First-principles data

| formula | symmetry | system | theory | remark | Hf-177 isotropic HFCC [MHz] | ¹⁷⁷Hf anisotropic hyperfine parameter b (A∥ = a + 2b) [MHz] |
|---|---|---|---|---|---|---|
| monoclinic hafnium(IV) oxide | P2₁/c | Zr_Hf–Ti_Hf, charge -2, spin 1, about C1 symmetry, nucleus: Hf with 7 O at 2.05 to 2.25 Å, 4.02 Å from the atom with the most spin | DD-PBE0 on HSE06 geometries | hardly checked against measurements for such a metal; the isotropic part lacks core polarization | 2.31 | 0.19 |